DFT results

crystal, case, theory, remark, result
"methylated amorphous SiO2 (a model of SiOCH), with 2.8 Si-CH3 and 1.4 OH per nm²", "reaction O-H* + Si(nPr)(OMe)3 → O-Si(nPr)(OMe)2* + MeOH (Si(nPr)(OMe)3 = trimethoxy(propyl)silane), 1.45 nm² cell", r2SCAN+rVV10, one patch of a glass that a learned potential made; the saddle covers only part of the step; the slab may have a lower form, H–O separation at the saddle point for the bond that forms 1.04 angstrom; Si–O separation at the saddle point for the bond that forms 2.11 angstrom; O–H separation at the saddle point for the bond that breaks 1.46 angstrom; Si–O separation at the saddle point for the bond that breaks 1.82 angstrom; lower limit of the transition-state imaginary frequency 209 1/cm; ΔZPE‡ relative to the separated reactants 0.06 eV
monoclinic ZrO₂(-111) with a bridging hydroxyl coverage of 4.5 OH/nm², "reaction OH* + aniline → NHPh* + H2O (surface group's replacement), 1.33 nm² supercell", r2SCAN+rVV10, -, "R(H-O) in the transition-state geometry, new bond 1.17 angstrom; R(Zr-N) in the transition-state geometry, new bond 2.34 angstrom; R(N-H) in the transition-state geometry, bond broken 1.36 angstrom; transition-state interatomic distance of the Zr–O bond broken in the reaction, smaller of two values 2.23 angstrom; TS bond length of the longer of the two Zr–O bonds that are cleaved 3.53 angstrom; lower bound on the TS imaginary frequency 538 1/cm"
OH-terminated amorphous HfO₂ (6.7 OH nm⁻²), "reaction C4H12NOSi* + H2 → C4H13NOSi + H* at a full inhibitor layer of bis(dimethylamino)dimethylsilane (bound by SiMe2(NMe2)2 + H* → SiC4H12N* + C2H7N; 1.7 per nm²), surface cell area 1.19 nm²", r2SCAN+rVV10, one patch of a glass that a learned potential made, "H–O separation at the saddle point for the bond that forms 1.07 angstrom; H–Hf separation at the saddle point for the bond that forms 1.97 angstrom; H-H distance at the transition state, for a bond that the reaction breaks 1.21 angstrom; O–Hf separation at the saddle point for the bond that breaks 2.79 angstrom; lower limit of the transition-state imaginary frequency 47 1/cm; ΔZPE‡ relative to the separated reactants 0.18 eV"
amorphous Si3N4 with 4.3 NH2 and 4.3 NH per nm², "reaction C11H19O2* + H2 → Hthd + H* at a full inhibitor layer of 2,2,6,6-tetramethyl-3,5-heptanedione (enol) (bound by Hthd + NH2* → C11H19O2* + NH3; 1.7 per nm²), 1.16 nm² cell", r2SCAN+rVV10, crowded by its periodic images; one patch of a glass that a learned potential made; the slab has a lower form, "H–O separation at the saddle point for the bond that forms 1.03 angstrom; H–Si separation at the saddle point for the bond that forms 1.50 angstrom; H-H distance at the transition state, for a bond that the reaction breaks 1.19 angstrom; O–Si separation at the saddle point for the bond that breaks 2.15 angstrom; lower limit of the transition-state imaginary frequency 112 1/cm; ΔZPE‡ relative to the separated reactants 0.25 eV"
Cu2O(100) with 5.6 bridging OH per nm² (a model of copper's native oxide), "reaction AlMe3 → C3H8Al* + H* (by C-H scission; AlMe3 = trimethylaluminium), 1.43 nm² cell", r2SCAN+rVV10, -, H–O separation at the saddle point for the bond that forms 1.16 angstrom; C–Cu separation at the saddle point for the bond that forms 1.91 angstrom; C–H separation at the saddle point for the bond that breaks 1.49 angstrom; lower limit of the transition-state imaginary frequency 957 1/cm
hydroxylated bixbyite Y₂O₃(111) (3.1 bridging OH nm⁻²), "reaction OH* + EtSH → SEt* + H2O (surface group's replacement), 1.94 nm² supercell", r2SCAN+rVV10, the saddle may be that of another motion, "R(H-O) in the transition-state geometry, new bond 2.39 angstrom; R(Y-S) in the transition-state geometry, new bond 3.02 angstrom; R(S-H) in the transition-state geometry, bond broken 1.35 angstrom; TS bond length r(Y–O), shortest of 3 bonds broken in the reaction 2.37 angstrom; TS bond length r(Y–O), longest of 3 bonds broken in the reaction 3.41 angstrom; lower bound on the TS imaginary frequency 45 1/cm"
OH-terminated amorphous Al₂O₃ (7.2 OH nm⁻²), "reaction Hacac → acac* + H* (by O-H scission; Hacac = acetylacetone (enol)), surface cell area 1.11 nm²", r2SCAN+rVV10, one patch of a glass that a learned potential made; the slab has a lower form, H–O separation at the saddle point for the bond that forms 1.32 angstrom; O–Al separation at the saddle point for the bond that forms 1.84 angstrom; O–H separation at the saddle point for the bond that breaks 1.18 angstrom; lower limit of the transition-state imaginary frequency 980 1/cm